First-principles data

Task: estimate the r2SCAN ΔSCF result for the V_{O}–V_{Sc} center in cubic scandium oxide in Ia-3, No. 206 (charge -1, on the Sc site with 6 O at 2.08 to 2.16 Å, atom: Sc with 5 O at 1.97 to 2.13 Å, 2.3 Å from the defect) (remark: such values missed their lab check, which had only other elements).
Answer: Sc 2p XPS chemical shift vs. the equivalent site in the defect-free crystal -0.39 eV, Sc 2p binding energy minus its site-averaged value in the defect-free lattice -0.42 eV, initial-state term of ΔEB(Sc 2p) (defective minus perfect crystal, same site) -0.41 eV and final-state contribution to the Sc 2p core-level shift relative to the same site in the perfect crystal 0.02 eV